## the gas-phase oxidative addition MoI4 + HI → MoHI5
ωB97X-D3(BJ) results
Mo Hirshfeld charge (first reactant): 0.34 e
separation between the I and H atoms of the second reactant's reacting bond: 1.61 angstrom
Mayer's bond order for the reacting iodine-hydrogen bond in the second-listed reactant: 0.99
q_Hirshfeld(I) in reactant 2: -0.06 e